Simulation summary

amorphous Al$_2$O$_3$ surface with an OH density of 7.2 nm⁻², reaction [C6H5O]* + MoO2Cl2 → Cl* + [C6H5O]MoO2Cl at a full inhibitor layer of phenol (bound by phenol + OH* → C6H5O* + H2O; 3.6 per nm²), less one molecule per cell,, 1.11 nm² cell, gas at 10 Pa by transition-state theory on rev-vdW-DF2//r2SCAN+rVV10 (remark: not checked against measurements; from a constrained structure, not a true saddle; one patch of a glass that a learned potential made; the slab has a lower form; the top may be a constrained point on the way into the layer; with estimated vibrations) => lg(k/s⁻¹) for the reaction starting from the adsorbed state, 400 °C 4.6
amorphous SiO$_2$ surface with an OH density of 4.1 nm⁻², reaction O-H* + HfCp(NMe2)3 → O-Hf(C5H5)(NMe2)2* + HNMe2 (HfCp(NMe2)3 = (cyclopentadienyl)tris(dimethylamido)hafnium) at a full inhibitor layer of methanesulfonic acid (bound by MeSO3H + OH* → CH3SO3* + H2O; 3.4 per nm²), 1.45 nm² cell, gas at 10 Pa by transition-state theory on HSE06-D3(BJ)//r2SCAN+rVV10 (remark: not checked against measurements; from a constrained structure, not a true saddle; one patch of a glass that a learned potential made; the slab has a lower form; with estimated vibrations) => lg(k/s⁻¹) for the reaction starting from the adsorbed state, 250 °C -14.1
amorphous Si$_3$N$_4$ surface with 4.3 NH$_2$ nm⁻² and 4.3 NH nm⁻², reaction RuO4 → RuO4* (in which the surface's Si-N bond parts) at a full inhibitor layer of trichloro(propyl)silane (bound by Si(nPr)Cl3 + H* → SiC3H7Cl2* + HCl; 2.6 per nm²), 1.16 nm² cell, gas at 10 Pa by transition-state theory on HSE06-D3(BJ)//r2SCAN+rVV10 (remark: not checked against measurements; from a constrained structure, not a true saddle; its edge-sharing tetrahedra may be unusually reactive; its electronic state is in doubt; one patch of a glass that a learned potential made; the slab has a lower form; with estimated vibrations) => lg(k/s⁻¹) for the reaction starting from the adsorbed state, 250 °C -29.1
amorphous HfO2 with 6.7 OH per nm², reaction Hf(NMe2)4 → HfC8H24N4(H)* (in which the surface's O-H bond parts, with what it took from the surface in brackets; Hf(NMe2)4 = tetrakis(dimethylamido)hafnium) at a full inhibitor layer of ethanol (bound by EtOH + OH* → C2H5O* + H2O; 5.9 per nm²), less one molecule per cell,, 1.19 nm² cell, gas at 10 Pa by transition-state theory on HSE06-D3(BJ)//r2SCAN+rVV10 (remark: not checked against measurements; one patch of a glass that a learned potential made; with estimated vibrations) => lg(k/s⁻¹) for the reaction starting from the adsorbed state, 250 °C 2.7
clean (0001) facet of Ru, reaction Ti(NMe2)4 → Ti(NMe2)3* + NMe2* (Ti(NMe2)4 = tetrakis(dimethylamido)titanium) at a full inhibitor layer of butanethiol (bound by BuSH → C4H9S* + ½ H2; 5.7 per nm²), 1.57 nm² cell, gas at 10 Pa by transition-state theory on optB88-vdW//r2SCAN+rVV10 (remark: not checked against measurements; a surface atom is drawn up, over an unknown barrier; from a constrained structure, not a true saddle; the top may be a constrained point on the way into the layer; with estimated vibrations) => lg(k/s⁻¹) for the reaction starting from the adsorbed state, 250 °C -60.7